RPBE gives Sb on a Si site at the Si-terminated NiSi₂(111)/Ti-terminated TiN(111) coincidence interface (one solute atom per 0.88 nm², matched at 7:12 surface cells, rotated by 10.9°, TiN strained by -2.8% and -2.8%) (remark: not checked against measurements; an idealized interface, with no sites tried inside the TiN) a segregation energy from a substitutional site in bulk NiSi2 (negative if bound) (most stable site) of -0.80 eV. RPBE gives B replacing Si at the NiSi₂(111)/α-quartz SiO₂(0001) coincidence interface (Si-terminated NiSi₂, O-terminated SiO₂) (one solute atom per 0.88 nm², matched at 7:4 surface cells, rotated by 19.1°, SiO2 strained by 2.4% and 2.4%) (remark: not checked against measurements; an idealized interface, with no sites tried inside the SiO2; the partner has distorted) a segregation energy from a substitutional site in bulk NiSi2 (negative if bound) (most stable site) of -1.09 eV.